Calculated properties

formula & symmetry & theory & result \\
\hline
Sn$_2$TeSe & P2$_1$/m & HSE06 & calculated direct band gap 1.12 eV \\
CdZnP$_4$ & P4$_1$ & HSEsol & calculated direct band gap 2.20 eV; calculated E$_{gap}$ with SO coupling 2.07 eV; crystallographic density D$_x$ 3.98 g/cm^3; ΔE vs. competing phases 14 meV atom⁻¹ \\